{"formula": "MnPdF6", "sg": "R-3", "xc": "r2SCAN+U", "largest spin moment within a sphere [μB]": 2.55}
{"formula": "Cr(O2)F2", "sg": "No. 12", "xc": "r2SCAN+rVV10", "largest spin moment within a sphere [μB]": 2.31}
{"formula": "Nb2Mn3Ru", "sg": "No. 5", "xc": "r2SCAN", "largest spin moment within a sphere [μB]": 3.02}
{"formula": "Sc6FeIr5", "sg": "Immm", "xc": "r2SCAN", "largest spin moment within a sphere [μB]": 2.41}
{"formula": "CaIn2PaTe4", "sg": "P2/m", "xc": "r2SCAN+rVV10", "largest spin moment within a sphere [μB]": 1.10}
{"formula": "SrCrO3", "sg": "I4/mcm", "xc": "r2SCAN+U", "largest spin moment within a sphere [μB]": 1.62, "measured": "SrCrO3 (tetragonal perovskite, P4/mmm): ordered moment = 0.8 μB (for Cr, minority tetragonal phase)"}
{"formula": "monoclinic TiO", "sg": "C2/m", "xc": "r2SCAN+U", "largest spin moment within a sphere [μB]": 0.74}
{"formula": "spinel FeRh2S4", "xc": "r2SCAN", "largest spin moment within a sphere [μB]": 3.11}
{"formula": "La20Fe8C12Te7", "sg": "Fm-3m", "xc": "r2SCAN", "largest spin moment within a sphere [μB]": 2.27, "best other order less best altermagnet [meV per magnetic atom]": -15}
{"formula": "CrAsF", "sg": "No. 12", "xc": "r2SCAN+rVV10", "largest spin moment within a sphere [μB]": 2.91, "best other order less best altermagnet [meV per magnetic atom]": -72}
{"formula": "Tl2NpS2Cl2", "sg": "C2/m", "xc": "r2SCAN+rVV10", "largest spin moment within a sphere [μB]": 2.88}